Computed values

Task: estimate the r2SCAN molecular dynamics result for the recoil ejection of F from the surface of fluorinated anatase TiO2(001), with 4.7 terminal F per nm² (kick along the outward normal to the F atom, which has 1 F-Ti bond to the surface and is outermost, 1.28 nm² cell at 0 K, one trajectory after a recoil of 7.188 eV).
Answer: vertical rise Δz of F at 6.54 fs 0.54 Å, vertical rise Δz of F at 14.17 fs 1.06 Å, vertical rise Δz of F at 23.44 fs 1.58 Å, vertical rise Δz of F at 32.68 fs 2.00 Å, vertical rise Δz of F at 47.93 fs 2.58 Å and vertical rise Δz of F at 62.62 fs 3.05 Å

Q: What does r2SCAN molecular dynamics give for the recoil ejection of F from the surface of pristine Mo(110) after an uptake of 21.5 F atoms nm⁻² (kick along the outward normal to the F atom, which has 1 F-Mo bond to the surface and is outermost, 0.84 nm² cell at 0 K, one trajectory after a recoil of 5.745 eV)?
A: The vertical rise Δz of F at 7.48 fs is 0.53 Å, the vertical rise Δz of F at 17.17 fs is 1.06 Å, the vertical rise Δz of F at 30.45 fs is 1.58 Å and the vertical rise Δz of F at 44.56 fs is 2.02 Å.